Simulation summary

| Compound | Space group | Theory | Result |
|---|---|---|---|
| wurtzite-derived Mg2SbN3 | Cmc21, orthorhombic | an optimally tuned hybrid with spin-orbit coupling | computed band gap 3.21 eV |
| åkermanite-type Ba2CoGe2O7 | - | r2SCAN+U | strength of the strongest infrared line 1559 km/mol per formula unit; strength per volume of all the infrared lines 32.43 km/mol per Å³; share of the strongest infrared line in the strength of all 24 %; highest vibration at Γ, without the longitudinal shift 838 cm⁻¹ |
| ZnAlAsSe | R3m, rhombohedral | Boltzmann equation in r2SCAN+rVV10 | share of the lattice thermal conductivity that is tunnelling between modes at 300 K by the Boltzmann equation in r2SCAN 0.31 %; ratio of the best direction's lattice thermal conductivity to the worst's at 300 K by the Boltzmann equation in r2SCAN 1.21; lattice thermal conductivity in its worst direction at 300 K by the Boltzmann equation in r2SCAN 16.88 W/(m K); mean width of the phonons, as a share of their frequency, at 300 K by the Boltzmann equation in r2SCAN 0.64 %; mean lattice thermal conductivity in r2SCAN with dispersion forces at 300 K 19.2 W/(m K) |
| AgGa2AsSe2 | I-4m2, tetragonal | perturbation theory (r2SCAN) | electronic permittivity, as AMSET was given it 9.5 |